{"formula": "the reaction Ir(C2H4)2(acac)* → Ir(C2H4)(acac)* + C2H4* on Ir(111) precovered with 23.0 B per nm²", "case": "1.61 nm² cell, acac: acetylacetonate", "xc": "rev-vdW-DF2", "remark": "the layer has a lower arrangement that the search missed; the search may have missed a lower arrangement of the layer; DFT didn't follow the whole path", "d_TS(Ir-C), breaking bond [Å]": 2.31, "ν_imag of the transition state (magnitude, slab frozen) [cm⁻¹]": 69, "q_Bader(ads) at the TS [e]": -1.32, "zero-point energy contribution to the forward activation barrier [eV]": -0.02}